We ran r2SCAN+rVV10 on an F atom (bonded to Al of the surface) of reacted SF4 (split into F2OS (with O from the slab, with no bond to the surface), HF (with H from the slab, with no bond to the surface) and F (on Al)) on amorphous Al2O3 surface at a coverage of 7.2 OH per nm² (θ = 0.90 nm⁻²) (remark: one small patch, and a learned potential made the glass; the surface is metastable, as it has a lower form; other products may be lower) and found that its distance from adsorbate F to the bonded surface Al atom is 1.68 Å and its z − z(top heavy atom of the adsorbate-free surface) is -0.1 Å.
We ran r²SCAN on an O atom (of a hydroxyl; neighbours Zn at 2.05 Å (which has 4 O), In at 2.16 Å (6 O), In at 2.57 Å (6 O); H at 0.968 Å; 0.97 Å from the defect) at interstitial H (charge +1; as a hydroxyl; nearest metals Zn at 2.4 Å, In at 2.6 Å, In at 2.7 Å, Ga at 2.9 Å and In at 3.4 Å) in a-InGaZnO4 at a low density of 5.53 g/cm³ (remark: not checked against measurements; a learned potential made the glass; includes a lasting rearrangement of the glass; without the cell's charged background, about 0.2 eV higher per unit of positive charge; with the core hole its sign may differ) and found that its initial-state O 1s binding energy relative to the average for oxygen in the defect-free film is 0.54 eV and its initial-state O 1s core-level shift (CLS) from the same atom's binding energy in the pristine structure is 0.79 eV.
We ran optB88-vdW//r2SCAN+rVV10 on CF3C2H4SH adsorbed on a-SiO2 with a surface OH coverage of 4.1 per nm² (1.45 nm² periodic slab model) (remark: not checked against measurements; one patch of a glass that a learned potential made; the slab has a lower form) and found that its molecular adsorption energy (negative if bound) is -0.95 eV.
When a surface Mg atom (bonded to 5 O, and to Cl of the adsorbate; 0.1 Å above the adsorbate-free surface's top heavy atom; one of 3 alike) beside intact adsorbed Si2Cl6 on clean MgO(100) (θ = 0.71 nm⁻²) is calculated with r2SCAN ΔSCF on r2SCAN+rVV10 geometries (remark: its lab check passed, but had no case like this; a bond of the surface opens), the Mg 2p3/2 binding energy shift relative to the substrate peak is 0.77 eV, the Mg 2p3/2 CLS in the initial-state approximation, relative to the substrate peak is 0.65 eV and the relaxation contribution to the Mg 2p3/2 chemical shift with respect to the substrate peak is 0.12 eV.
We ran r²SCAN on an O atom (bonded to 3 In and 1 Zn; 2.73 Å from the defect) at an O vacancy holding one H (charge -1; as H on metal; the missing O was bonded to 2 In and 1 Ga; nearest metals In at 1.9 Å, In at 2.1 Å, Ga at 2.9 Å, In at 3.1 Å and Ga at 3.2 Å) in amorphous phase of In-Ga-Zn-O with 4:2:3 cation stoichiometry (remark: such values missed their lab check; a learned potential made the glass; it may ionize in a larger cell; metals trap two of the electrons, and in HSE06 such forms are almost never as stable as charge +1; includes a lasting rearrangement of the glass; the sign means little, as η is near 1) and found that its ¹⁷O quadrupolar coupling constant C_Q is -2.23 MHz and its electric field gradient asymmetry parameter is 0.92.
When a neutral Ni atom interacting with a neutral Ru atom in vacuum (minimum-energy electronic state among those found) is calculated with scalar-relativistic r2SCAN, the E(next) − E(lowest) for the electron configurations found at R = 0.3 Å is 0.64 eV, the E(next) − E(lowest) for the electron configurations found at R = 0.35 Å is 0.53 eV, the E(next) − E(lowest) for the electron configurations found at R = 0.4 Å is 0.32 eV, the E(next) − E(lowest) for the electron configurations found at R = 0.45 Å is 0.24 eV, the E(next) − E(lowest) for the electron configurations found at R = 0.5 Å is 0.63 eV and the E(next) − E(lowest) for the electron configurations found at R = 0.9 Å is 0.95 eV.
We ran HISS on a C dangling bond (backed by three Si) with added SH near the interface of SiO2 on the polar faces of 4H-SiC (0.9 Å from the SiO2/4H-SiC(000-1) C-face interface (interface 2), on the 4H-SiC side) (remark: one site in one model; a lower structure may be missing; the same calculation in HSE06 missed its lab check) and found that its Et − Ev (+1/0), 4H-SiC is 0.57 eV.
When the reaction SiClBrI2(g) + e⁻ → SiClBrI⁺(g) + I(g) + 2e⁻ is calculated with B2GP-PLYP-D3(BJ)//ωB97X-D3(BJ) (remark: not checked against measurements), the thermochemical threshold at 0 K is 10.42 eV.
When decomposition of adsorbed CCHCHCHCCHC to adsorbed CHCCHCHCHC and adsorbed atomic carbon on the Ir(111) surface is calculated with harmonic transition-state theory on RPBE//rev-vdW-DF2, the lg(k_fwd/s⁻¹) at 200 °C is -0.7, the lg(k_fwd/s⁻¹) at 300 °C is 1.9, the lg(k_fwd/s⁻¹) at 400 °C is 3.7 and the log₁₀(k_−1/s⁻¹), reverse step, per site with θ = 1 for each reacting adsorbate, T = 300 °C is 2.4.
We ran DD-PBE0 on HSE06 geometries on Ge_{Si} in sinoite (disilicon dinitride oxide) (charge -1, spin 1/2, about C1 symmetry, nucleus: Ge with 1 O at 1.89 Å and 3 N at 1.89 to 1.95 Å, part of the defect and with the most spin) (remark: this charge is never the stable one) and found that its nuclear quadrupole coupling constant CQ of ⁷³Ge is 30.8 MHz and its Voronoi spin population of the atom is 0.436 electrons.
We ran r2SCAN-D4//ωB97X-D3(BJ) on gaseous Si(GeH3)Cl3 (name: trichloro(germyl)silane) (remark: this method's mean absolute error is over its lab check's limit) and found that its ionisation energy (vertical) is 10.13 eV.
We ran transition-state theory on r2SCAN+rVV10 on the reaction [C5H7O2]* + Mo(CO)6 → [C5H7O2]Mo(CO)5* + CO at a full inhibitor layer of acetylacetone (enol) (bound by Hacac + NH2* → C5H7O2* + NH3; 3.4 per nm²) on amorphous Si3N4, surface groups: 4.3 NH2/nm² + 4.3 NH/nm² (1.16 nm² surface unit cell, gas-phase pressure of 10 Pa) (remark: not checked against measurements; its edge-sharing tetrahedra may be unusually reactive; one patch of a glass that a learned potential made; the slab has a lower form; with estimated vibrations) and found that its kB T² d ln k/dT for the reaction from the adsorbed state at 250 °C is 1.14 eV, its log10(ν / s⁻¹) of the reaction out of the adsorbed state at 250 °C is 13.2, its log10(k/s⁻¹) from the adsorbed state at 250 °C is 2.2, its base-10 logarithm of the reverse rate coefficient in s⁻¹ at 250 °C is 9.3 and its log10 of the reactive sticking coefficient at 250 °C is -10.4.
We ran r2SCAN+rVV10 on a C atom (in C6H10; bonded to 2 C, and to Si of the surface; one of 2 alike) of reacted 3-hexyne (inserted into a surface Si-Si bond) on dimerized Si(100) (2×1) fully covered by OH/H pairs, one per dimer, with the OH groups in line along one side of the row (θ = 0.85 nm⁻²) (remark: other products may be lower) and found that its smallest bonded C–C distance is 1.35 Å, its longest C–C bond is 1.52 Å, its distance from adsorbate C to the bonded surface Si atom is 1.90 Å and its z − z(top heavy atom of the adsorbate-free surface) is 0.1 Å.
We ran HSE on Al_{Ti} in rutile titanium dioxide (charge +1, spin 1, about Cs symmetry, nucleus: O with 2 Ti at 1.90 to 2.01 Å and 1 Al at 1.91 Å, 2.68 Å from the atom with the most spin) and found that its ¹⁷O HFC principal value Aii (lowest in magnitude) is -2.02 MHz, its ¹⁷O A-tensor eigenvalue of intermediate magnitude is -7.49 MHz, its largest-magnitude principal value of the ¹⁷O hyperfine tensor is -9.31 MHz and its A_iso^core(¹⁷O) is 3.29 MHz.
We ran B3LYP-D4/C-PCM with 12 explicit outer waters on C9H6NO(1−) (solvent: water) (singlet; ligand, in any protonation state: 8-hydroxyquinolinate) and found that its mean count of donated hydrogen bonds to outer-sphere water is 0.0 and its average number of HBs accepted from the outer solvating waters is 4.
When an O atom (bonded to 4 Al at 1.85 to 1.97 Å; 2.2 Å from the defect's centre; 2.6 Å into the amorphous Al2O3 from the interface at the Ga face (0001) of Al0.25Ga0.75N) at an O vacancy (charge 0; 0.8 Å into the amorphous Al2O3 from the interface at the Ga face (0001) of Al0.25Ga0.75N) in a stack of Al2O3/Al0.25Ga0.75N(0001) stack is calculated with r2SCAN ΔSCF on HSE06 geometries (remark: atoms' shifts narrowly missed their lab check; one small model of the interface; the glass has partly ordered), the EB(O 1s, with defect) − EB(O 1s, same atom without defect) is 0.32 eV.
When a SrRuO3/t-PbZr0.5Ti0.5O3 (P4mm)/SrRuO3 (001) junction with RuO2-terminated electrodes at zero bias (short circuit) (17 cation planes thick, ending in PbO, ordered alloy, cubic perovskite SrRuO3 strained to fit the film, abrupt single-domain model, planes counted from the interface that the polarization points away from) is calculated with r2SCAN+rVV10 (remark: not checked against measurements), the polar cation–anion off-centring along the film normal in cation layer 1 is 0.36 Å, the polar cation–anion off-centring along the film normal in cation layer 2 is 0.32 Å, the polar cation–anion off-centring along the film normal in cation layer 3 is 0.42 Å, the polar cation–anion off-centring along the film normal in cation layer 4 is 0.32 Å, the polar cation–anion off-centring along the film normal in cation layer 5 is 0.43 Å and the polar cation–anion off-centring along the film normal in cation layer 6 is 0.32 Å.
We ran PBE0-D3(BJ) on r2SCAN+rVV10 geometries on the reaction P=O + NH3 → P(NH2)-OH of one molecule with one P=O bond in borophosphosilicate glass with three B and two P to 14 Si (modelled as Si28B6P4O75) (at one 1.45 Å bond picked as typical, with the attacked P bonded to O at 1.45, O at 1.56, O at 1.57 and O at 1.58 Å, and the double bond's O to 1 P) (remark: the same calculation in r2SCAN+rVV10 missed its lab check on reaction energies; the glass is a bond-switching model) and found that its net reaction energy E_rxn (reference: molecule in vacuum and empty glass matrix, negative values favorable) is 0.55 eV.
When C in place of O near the interface of amorphous SiO2 atop amorphous InGaZnO4 in model 2 (a-InGaZnO4 side of interface 1, d = 6.6 Å) is calculated with HISS (remark: one site in one model; one charge is only metastable; includes a wider rearrangement of the stack; an unsure charge correction; the same calculation in HSE06 missed its lab check), the (+4/+3) charge transition level above the a-InGaZnO4 VBM is 4.93 eV.
When adsorbed CH3CH on Ru(0001) is calculated with r2SCAN+rVV10//rev-vdW-DF2 (remark: the same calculation in rev-vdW-DF2 missed its lab check), the reaction energy of formation from gaseous CH4 and gaseous H2 is 0.95 eV.
We ran HSE06 on r2SCAN geometries on an O atom (bonded to 2 In and 2 Zn; 2.63 Å from the defect) at interstitial H (charge +1; as a hydroxyl; nearest metals Zn at 2.6 Å, Zn at 2.6 Å, In at 2.6 Å, Zn at 2.8 Å and Zn at 2.8 Å) in amorphous phase of In-Ga-Zn-O with 5:1:6 cation stoichiometry (remark: such values missed their lab check; a learned potential made the glass; includes a lasting rearrangement of the glass) and found that its ¹⁷O quadrupolar coupling constant C_Q is 2.09 MHz.
We ran PW6B95-D3(BJ)//ωB97X-D3(BJ) on the gas-phase ligand-exchange reaction SiHCl3 + SiH2I2 → SiHCl2I + SiH2ClI (remark: not checked against measurements) and found that its Δ‡H at 298 K (singlet PES, referenced to separated reactants) is 150.7 kJ/mol.
We ran one-shot HSE06 on r2SCAN+rVV10 orbitals and geometries on a vacuum-separated HfO2 (101) slab containing 8 cation planes and constructed from the non-centrosymmetric orthorhombic structure (space group Pca2_1) (top and bottom surfaces each with 1 adsorbed H2O per 36 Å² cell, polar direction c) (remark: this method missed its lab check; it may have no barrier to the lower form; sensitive to the arrangement of H; only metastable; the k-mesh can miss a band edge) and found that its ionisation energy I from bulk Ev at the surface with positive bound charge is 6.63 eV and its bulk-based ionization potential (IP) of the negative polar face is 8.90 eV.
We ran DD-r2SCAN on Sn on Ge's site in zinc-blende SiGe (F-43m) (an ordered alloy, in its lowest form at each charge) (remark: the same atoms are lower as another defect; not checked against measurements) and found that its isotropic elastic dipole in charge state 0 (positive for lattice expansion) is 5.8 eV.